According to DFT (r2SCAN), the (011) surface of CaYSc4O8 (space group Pmn21) has a surface energy of 1.34 J/m2.
According to DFT (r2SCAN), a (321) slab of Sc-Mg-Cu compound Sc3MgCu4 (space group Im-3m) has a surface energy of 1.41 J/m2.
According to DFT (r2SCAN), the (010) surface of Gd7TiV7SiO32 (space group Fmm2) has a surface energy of 0.68 J/m2.
According to r2SCAN+rVV10, the (021) surface of Tl3AgI4 (space group Pmmn) has a surface energy of 0.29 J/m2.
At the r2SCAN+rVV10 level, the (210) surface of Ge3Se4Br4 (space group P-42m) shows a surface energy of 0.09 J/m2.
According to DFT (r2SCAN), the (001) surface of Nb2GaGe2Si (space group Pmma) has a surface energy of 0.97 J/m2.
According to DFT (r2SCAN), a (001) slab of Hf-Re-In compound Hf3Re2In (space group P4/mmm) has a surface energy of 1.45 J/m2.
According to DFT (r2SCAN), the (10-2) surface of CuAl3PN5 (space group P21) has a surface energy of 1.91 J/m2.